According to ωB97M-V without VV10//ωB97X-D3(BJ), gaseous Sn(hmds)2 (name: bis(bis(trimethylsilyl)amido)tin) has a dipole moment of 0.48 D.